Computed values

Compound	Symmetry	Functional	Result
Na2Sc2NpS6	C2/m, monoclinic	r²SCAN	electric field gradient (EFG) Vzz at sodium nuclei -0.27 ×10²¹ V/m²; Na quadrupolar asymmetry parameter ηQ 0.15; modulus of the sodium nuclear quadrupole coupling e²Qq/h 0.680 MHz; Na NQR frequency ν_NQR (highest line) 0.341 MHz; electric field gradient (EFG) Vzz at scandium nuclei 0.61 ×10²¹ V/m²; Sc quadrupolar asymmetry parameter ηQ 0.42
Ta2Cu3Ge	P63/mmc, hexagonal	r²SCAN	density of states at the Fermi level with spin-orbit coupling 0.79 per eV per atom